At the r2SCAN+rVV10 level, hexagonal NbKSe₂ (space group P6̄m2) shows a bulk modulus of 67 GPa.